| crystal | space group | case | method | result |
|---|---|---|---|---|
| LaSi₂TaO₈ (100) surface | I4̄m2 | film thickness 6.9 Å | HSE06@PBE | electron affinity 3.3 eV |
| Ga₂InAs₃ (100) surface | I4̄m2 | film thickness 4.2 Å | rVV10 | valence band maximum below the vacuum level 5.1 eV |